Calculated properties

SnMn<sub>3</sub> (space group P6<sub>3</sub>/mmc, No. 194) by PBEsol => volume per atom 13.3 Å3/atom
In<sub>3</sub>BiSb<sub>2</sub>Te<sub>9</sub> (space group Cm, No. 8), nanosheet, 2-layer slab by rVV10 => cleavage energy 0.44 J m⁻²
Ni<sub>4</sub>Pt<sub>4</sub>PdCo<sub>4</sub> (space group I4/m, No. 87) by EAM (force field) => arithmetic mean of the Voigt and Reuss shear moduli 54.84 GPa, E<sub>Hill</sub> 151.0 GPa, C<sub>11</sub> 248.4 GPa, C<sub>12</sub> 171.0 GPa, C<sub>13</sub> 186.3 GPa, C<sub>33</sub> 247.2 GPa
SnMgSr (001) surface (space group Pnma, No. 62), d<sub>slab</sub> = 17.5 Å by PBEsol+D3(BJ) (remark: doubtful: it includes the strain energy of another functional's geometry) => surface energy σ 1.14 J m⁻²